Simulation summary

r²SCAN gives Zr8Rh3Ag (space group P4/mmm, tetragonal) an interband ε2 (0.5 eV) of 82, an interband ε2 (0.75 eV) of 57, an interband ε2 (1 eV) of 34, an interband ε2 (1.25 eV) of 28, an interband ε2 (1.5 eV) of 30 and an interband ε2 (2 eV) of 27.
r²SCAN gives Ta5Nb4Au (space group P4/mmm, tetragonal) an interband ε2 (3 eV) of 16 and an interband ε2 (5 eV) of 18.